r²SCAN run on Mo-Ru-Ni compound MoRuNi in C2/m, monoclinic, (001) facet, film thickness 18.0 Å finished: specific surface energy = 3.07 J/m²
revPBE run on Ti-Nb-Al compound TiNbAl4 in Amm2, orthorhombic, (010) facet, film thickness 5.9 Å (remark: doubtful: it includes the strain energy of another functional's geometry) finished: specific surface energy = 1.90 J/m²
optB88-vdW run on platinum palladium silicide (PtPdSi) in C2/m, monoclinic, (100) facet, film thickness 6.5 Å (remark: doubtful: it includes the strain energy of another functional's geometry) finished: specific surface energy = 1.36 J/m²
LDA run on gallium aluminum arsenide (Ga4AlAs5) in Cm, monoclinic, (010) facet, film thickness 6.0 Å finished: specific surface energy = 0.86 J/m²